amorphous In-Zn-O with In:Zn = 5:1, In atom (bonded to 6 O at 2.17 to 2.29 Å), quenched, defect-free, sample ID 2 / r2SCAN meta-GGA (remark: such values missed their lab check, which had only other elements; a learned potential made the glass) / ¹¹⁵In NMR quadrupolar coupling parameter C_Q -138 MHz / electric-field-gradient (EFG) asymmetry η 0.78
amorphous oxide with a metal composition of In:Ga:Zn = 4:1:1, In atom (bonded to 6 O; 2.85 Å from the defect) at interstitial H (charge -1; as a hydroxyl; nearest metals In at 2.4 Å, Zn at 2.5 Å, In at 2.5 Å, In at 2.8 Å and In at 2.9 Å) / r2SCAN meta-GGA (remark: such values missed their lab check, which had only other elements; a learned potential made the glass; metals trap two of the electrons, and in HSE06 such forms are almost never as stable as charge +1; includes a lasting rearrangement of the glass) / ¹¹⁵In NMR quadrupolar coupling parameter C_Q -257 MHz / electric-field-gradient (EFG) asymmetry η 0.83
amorphous In2O3, In atom (neighbours O at 2.08, 2.11, 2.14, 2.16 and 2.24 Å; nearest metal In at 3.27 Å; 2.74 Å from the defect) at interstitial H (charge +1; as a hydroxyl; nearest metals In at 2.7 Å, In at 2.7 Å, In at 2.7 Å, In at 2.8 Å and In at 2.9 Å) / r2SCAN meta-GGA (remark: such values missed their lab check, which had only other elements; a learned potential made the glass) / ¹¹⁵In NMR quadrupolar coupling parameter C_Q 81 MHz / electric-field-gradient (EFG) asymmetry η 0.55
amorphous InGaZnO4 of low density (5.53 g/cm³), In atom (bonded to 5 O; to 6 O without the defect; 2.61 Å from the defect) at an O vacancy (charge 0; the missing O was bonded to 2 In, 1 Ga and 1 Zn; nearest metals Zn at 1.5 Å, Ga at 1.6 Å, In at 2.3 Å, In at 2.6 Å and Zn at 3.8 Å) / r2SCAN meta-GGA (remark: such values missed their lab check, which had only other elements; a learned potential made the glass) / ¹¹⁵In NMR quadrupolar coupling parameter C_Q -199 MHz / electric-field-gradient (EFG) asymmetry η 0.39